When Sr2CuH6 (space group Fm-3m) is calculated with r²SCAN, the volume is 11 Å³ per atom.

We ran r2SCAN+U on CaDyV2O6 (space group P-1) and found that its volume is 11 Å³ per atom.

When CsGaSiS4 (space group I222) is calculated with GGA-PBE, the volume is 33 Å³ per atom.

When Li2In3 (space group P4/m) is calculated with r²SCAN, the volume is 21 Å³ per atom.

When RbMnO2 (space group C2/m) is calculated with r2SCAN+rVV10, the volume is 14 Å³ per atom.

We ran r²SCAN on CsV3GeSb4 (space group P6/mmm) and found that its volume is 27 Å³ per atom.

We ran GGA-PBE on Ni8As (space group I4/mmm) (no spin) and found that its volume is 11 Å³ per atom.

When SrCa5Sn3 (space group P3m1) is calculated with r²SCAN, the volume is 37 Å³ per atom.

We ran r2SCAN+rVV10 on BaPtTe (space group P2_13) and found that its volume is 30 Å³ per atom.

When Fe2SiP (space group Pmn2_1) (no spin) is calculated with r²SCAN, the volume is 11 Å³ per atom.

We ran r²SCAN on Sr11Re4O24 (space group I4_1/a) and found that its volume is 14 Å³ per atom.

When HfRhAu (space group P4/nmm) is calculated with r²SCAN, the volume is 17 Å³ per atom.